Computed values

formula; space group; system; theory; result
TaAgSrS4; P2_1/m, monoclinic; -; DFT-r2SCAN; "lattice parameter a 6.224 angstrom; lattice parameter b 7.357 angstrom; c 7.957 angstrom; ρ 4.732 g/cc; avg. NN distance r_NN 2.414 angstrom; ∠(a, c) of the conventional cell 103.6 °"
AlGa2In2As5; I-4m2, tetragonal; Zn_In, 1/6 substitution; DFT-r2SCAN; "lattice parameter a 4.090 angstrom; c 29.33 angstrom; mean dopant–neighbour distance over the 4 closest atoms 2.459 angstrom; relative change in volume per atom -1.684 %"
HfSeTe; I-4m2, tetragonal; As_Se, 1/8 substitution; DFT-r2SCAN; "lattice parameter a 7.889 angstrom; c 11.27 angstrom; mean dopant–neighbour distance over the 3 closest atoms 2.633 angstrom; relative change in volume per atom -0.723 %"
CdScCsBr6; P312, trigonal; -; DFT-HSE06; "lattice parameter a 7.106 angstrom; c 8.167 angstrom"
Zn7MgS7Se; P3m1, trigonal; -; DFT-r2SCAN; "lattice parameter a 3.856 angstrom; c 25.26 angstrom"
Pb6S5Te; P2/m, monoclinic; Sb_Te, 1/4 substitution; DFT-r2SCAN; "lattice parameter a 7.408 angstrom; lattice parameter b 4.290 angstrom; c 10.48 angstrom; mean dopant–neighbour distance over the 6 closest atoms 3.072 angstrom; relative change in volume per atom -0.759 %"
Nb2AlC MAX phase; P63/mmc; Ca substituting for Nb, 6.25% Ca; DFT-r2SCAN; "lattice parameter a 3.125 angstrom; c 14.05 angstrom; mean dopant–neighbour distance over the 3 closest atoms 2.389 angstrom; relative change in volume per atom 2.176 %"
Mn3Co2Pt2Ni5; Pm; Au substituting for Pt (next to 4 Co, 4 Mn, 2 Ni and 2 Pt), 1 in 4; DFT-PBEsol; "lattice parameter a 5.135 angstrom; lattice parameter b 3.559 angstrom; c 8.090 angstrom; mean dopant–neighbour distance over the 12 closest atoms 2.616 angstrom; relative change in volume per atom 1.129 %"